- Cd5Se2Te3 (Imm2, orthorhombic), neutral Te_{Se} center, 30-atom cell, chemical potentials of the pure elements: PET-OMat-S (machine-learned potential) E_form 0.3 eV
- Ti6CoSe2 (P-62m), (10-10) surface, 11.9 Å film: r2SCAN electron work function 3.4 eV
- Ga2Mn2Si, (0001)-cut slab, thickness ≈ 10 Å, indices referred to the ordered cell, Pb substituted for the outermost Ga: HSE06 magnetization M 1.2 Bohr magnetons per atom
- Pb2CdZnCu4Te8 (Amm2, orthorhombic): MS0 (remark: doubtful: it includes the strain energy of another functional's geometry) enthalpy of formation -0.2 eV per atom